With r2SCAN meta-GGA, we obtain for amorphous Mo0.6Si0.4 (remark: a learned potential made the glass; not converged) a thermopower at 300 K of 0.9 μV/K.

With r2SCAN meta-GGA, we obtain for amorphous B40Mo34W16Si10 (remark: a learned potential made the glass; not converged) a thermopower at 300 K of -1.0 μV/K.

With r2SCAN meta-GGA, we obtain for amorphous W76Mo24 (remark: a learned potential made the glass; some cells are partly ordered; not converged) a thermopower at 300 K of -2.2 μV/K.

With r2SCAN meta-GGA, we obtain for amorphous Cu64La23Al13 (remark: a learned potential made the glass; not converged) a thermopower at 300 K of -0.4 μV/K.

Calculations on amorphous Ni50B34W10Ta6 with r2SCAN meta-GGA (remark: a learned potential made the glass; not converged) yield a thermopower at 300 K of 6.1 μV/K.

With r2SCAN meta-GGA, we obtain for amorphous Ta62Cu38 (remark: a learned potential made the glass; some cells are partly ordered; not converged) a thermopower at 300 K of 2.8 μV/K.

Calculations on amorphous Cu67W33 with r2SCAN meta-GGA (remark: a learned potential made the glass; the alloy has partly unmixed; some cells are partly ordered; not converged) yield a thermopower at 300 K of 3.9 μV/K.

With r2SCAN meta-GGA, we obtain for amorphous Ta0.75N0.25 (remark: a learned potential made the glass; some cells are partly ordered; not converged) a thermopower at 300 K of 4.9 μV/K.